Calculated properties

r²SCAN+U run on CaNi2O4 in P2/c finished: mean on site force constant (Ca) = 132 N/m, mean on site force constant (Ni) = 399 N/m, mean on site force constant (O) = 206 N/m
r2SCAN run on NaZnSiO3(OH) in P212121 finished: refractive indices for light polarised (along a) = 1.603, refractive indices for light polarised (along b) = 1.631, refractive indices for light polarised (along c) = 1.612
r2SCAN run on Y2BiWO8 in Cmmm (remark: has imaginary modes; without LO-TO splitting) finished: top optical phonon = 813 cm⁻¹
r²SCAN with spin–orbit coupling run on cubic Zn3Sb4O6F6 in I-43m, no. 217, holes finished: Seebeck coefficient at 600 K (doping 1e+18 per cm³) = 781 μV/K, Seebeck coefficient at 600 K (doping 1e+19 per cm³) = 583 μV/K, Seebeck coefficient at 600 K (doping 1e+20 per cm³) = 384 μV/K, Seebeck coefficient at 600 K (doping 1e+21 per cm³) = 186 μV/K
r2SCAN run on tetragonal ordered Mg0.5Zn0.5O in I-42d, no. 122, for T = 600 K finished: median free path (heat carriers) = 51 nm, median speed (heat carriers) = 3.7 km/s, median lifetime (heat carriers) = 12 ps
r2SCAN run on orthorhombic Li2SiO3 in Cmc2_1, no. 36, for T = 600 K finished: lattice thermal conductivity (a) = 5.2 W/(m K), lattice thermal conductivity (b) = 6.0 W/(m K), lattice thermal conductivity (c) = 7.8 W/(m K)
r²SCAN+U run on monoclinic CuMn(PO4)2 in P2_1/m, no. 11, for T = 300 K finished: lattice thermal conductivity = 3.2 W/(m K), isotopically pure lattice thermal conductivity = 3.2 W/(m K), lattice thermal conductivity in 100 nm grains = 2.6 W/(m K), lattice thermal diffusivity = 1.4 mm²/s, isochoric heat capacity = 2.24 MJ/(m³ K), heat capacity weighted anharmonic linewidth percent of frequency = 2.7
r²SCAN+rVV10 run on tetragonal CuHg2GaSe4 in I-42m, no. 121 finished: rms displacement along one axis at 0 K (Cu) = 0.055 Å, rms displacement along one axis at 0 K (Hg) = 0.047 Å, rms displacement along one axis at 0 K (Ga) = 0.046 Å, rms displacement along one axis at 0 K (Se) = 0.044 Å
HSE06 with spin–orbit coupling run on Ag2MgSiS4 in I-42m, holes finished: highest power factor over relaxation time (with a coefficient of at least 100 microvolt per K, 300 K) = 11 ×10¹⁰ W/(m K² s)
r2SCAN run on RbBrO4 in Pnma finished: mean on site force constant (Rb) = 31 N/m, mean on site force constant (Br) = 1042 N/m, mean on site force constant (O) = 249 N/m
r2SCAN run on tetragonal Ir2TiAl in I4/mmm, no. 139 finished: mean on site force constant (Ir) = 198 N/m, mean on site force constant (Ti) = 191 N/m, mean on site force constant (Al) = 147 N/m
r²SCAN+rVV10 run on tetragonal MgIn2S4 in I-42m, no. 121, for T = 600 K finished: lattice thermal conductivity within one 100 nm grain (a) = 2.8 W/(m K), lattice thermal conductivity within one 100 nm grain (b) = 2.8 W/(m K), lattice thermal conductivity within one 100 nm grain (c) = 1.7 W/(m K)